r²SCAN+rVV10 run on bare Co(0001), reaction TiCl2* → TiCl* + Cl* (further dissociation; following TiCl4 → TiCl3* + Cl* and then TiCl3* → TiCl2* + Cl*; the grafted Ti is bonded to four Co of the surface), 0.84 nm² cell finished: d(Ti–Cl) at the TS (bond cleaved) = 3.22 angstrom, lower bound on the imaginary frequency of the transition state = 75 cm-1